DFT results

Calculations on HfW4C5 [No. 194] with r2SCAN yield a shear modulus of 265 GPa and a Young's modulus of 641 GPa.
With r2SCAN, we obtain for CuIn2Si2N5 [No. 36] a formation enthalpy of -0.58 eV per atom.
With r2SCAN+rVV10, we obtain for Y2RuO7 [No. 63] a crystallographic density D_x of 4.51 g/cc, an energy relative to the most stable decomposition products of 189 meV/atom, a cohesive energy of 5.77 eV per atom and a total DOS at the Fermi energy of 0.31 per eV per atom.
With r2SCAN, we obtain for CaLa3Mg5 [No. 129] a crystallographic density D_x of 3.51 g/cc, an energy relative to the most stable decomposition products of 17 meV/atom, a cohesive energy of 2.61 eV per atom and a total DOS at the Fermi energy of 0.83 per eV per atom.
Calculations on V4O4(PO4)F [No. 85] with r2SCAN+U yield an E(lowest non-altermagnetic order) − E(lowest altermagnetic order) of -4.3 meV per magnetic atom.
Calculations on CuRu2OI6 [P2/m] with r2SCAN+rVV10 yield an atomic volume of 29.4 A^3/atom.
With r2SCAN, we obtain for VWNi2 [No. 6] a crystallographic density D_x of 11.76 g/cc, an energy relative to the most stable decomposition products of 60 meV/atom, a cohesive energy of 5.61 eV per atom and a total DOS at the Fermi energy of 0.67 per eV per atom.
Calculations on Ti2SeS2 [No. 12] with r2SCAN+rVV10 yield a formation enthalpy of -1.58 eV per atom.
With HSE06, we obtain for Hg2ZnTe3 [No. 9] a calculated direct band gap of 0.66 eV and a calculated band gap with SOC of 0.36 eV.
Calculations on Ca3TbAlTi3O12 [No. 206] with B3LYP (remark: 4f levels left out) yield a calculated direct band gap of 6.04 eV and a calculated band gap with SOC of 5.96 eV.
With r2SCAN, we obtain for BaRe4O12 [No. 229] a K_0 of 247 GPa.
Calculations on Nb4Fe4CoSb4 [No. 215] with r2SCAN+rVV10 yield a net magnetic moment μ of 0.21 μ_B/atom.
Calculations on V2ZnSi3 [No. 2] with r2SCAN yield a crystallographic density D_x of 5.41 g/cc, an energy relative to the most stable decomposition products of 94 meV/atom, a cohesive energy of 4.46 eV per atom and a total DOS at the Fermi energy of 0.47 per eV per atom.
Calculations on Zn2Ga3MoO8 [No. 95] with HSE06 yield a calculated band gap E_g of 2.01 eV.
Calculations on BaSnSb2S6 [No. 2] with r2SCAN yield a net magnetic moment μ of 0.00 μ_B/atom.
With r2SCAN+rVV10, we obtain for La2Mg2Te5 [Pm] a calculated direct band gap of 0.61 eV.